Simulation summary

Calculations on Pt2NbTiSi2 (Pmc2_1) (1 + 1 superlattice) with GGA-PBEsol (remark: doubtful: the average over energy may be far from the value at the Fermi level itself, and can even change the other way) yield a mean density of states in a window of roughly ±0.4 eV centred on E_F of 0.543 states/eV per atom.

Calculations on CdCu2AuSc4 (R-3m) with optB88-vdW yield a mean density of states in a window of roughly ±0.4 eV centred on E_F of 0.910 states/eV per atom.

With rSCAN, we obtain for Mo3Cr3Si2 (R32) (1 + 1 superlattice) a mean density of states in a window of roughly ±0.4 eV centred on E_F of 0.602 states/eV per atom.

With r²SCAN, we obtain for Ru4HgCdP2 (C2/m) (2 + 2 superlattice) a mean density of states in a window of roughly ±0.4 eV centred on E_F of 0.646 states/eV per atom.

With GGA-PBEsol, we obtain for Mo2VNbB4 (Amm2) a mean density of states in a window of roughly ±0.4 eV centred on E_F of 0.417 states/eV per atom.

With HSE06, we obtain for Ga2PSb (C2/m) a mean density of states in a window of roughly ±0.4 eV centred on E_F of 0.341 states/eV per atom.

With r²SCAN, we obtain for W2SiGe3 (Amm2) a mean density of states in a window of roughly ±0.4 eV centred on E_F of 0.191 states/eV per atom, an isotropic shear modulus μ (Hill approximation) of 168.3 GPa, a modulus of elasticity (Hill average) of 394.4 GPa, a ν_VRH of 0.172, a polycrystalline longitudinal sound velocity of 6.050 km s⁻¹ and a shear sound speed (polycrystalline) of 3.809 km s⁻¹.

Calculations on Al3CuAg2Mo2 (P4mm) with r2SCAN+rVV10 (remark: doubtful: the average over energy may be far from the value at the Fermi level itself, and can even change the other way) yield a mean density of states in a window of roughly ±0.4 eV centred on E_F of 0.559 states/eV per atom.

Calculations on GaInAl2Mn4 (P4/mmm) (1 + 1 superlattice) with r²SCAN yield a mean density of states in a window of roughly ±0.4 eV centred on E_F of 0.615 states/eV per atom, a spin polarisation near the Fermi level of -33.31 % and a largest single-site spin moment (m_max) of 3.459 Bohr magnetons.

With r²SCAN, we obtain for ZnSbP (R3m) a mean density of states in a window of roughly ±0.4 eV centred on E_F of 0.291 states/eV per atom.

With MS-B86bl, we obtain for Pd4AlHfCd2 (P4/mmm) (1 + 1 superlattice) a mean density of states in a window of roughly ±0.4 eV centred on E_F of 0.443 states/eV per atom.

With GGA-PBEsol, we obtain for Sn2Ni2SrBa (Cm) (1 + 1 superlattice) a mean density of states in a window of roughly ±0.4 eV centred on E_F of 0.546 states/eV per atom.